DFT results

formula	space group	theory	net moment [μB per atom]
Cd3Cl2S2	I213, No. 199	DFT (r2SCAN)	0.00
Zr2Pd9Hg intermetallic	P4/mmm, No. 123	DFT (r2SCAN)	0.00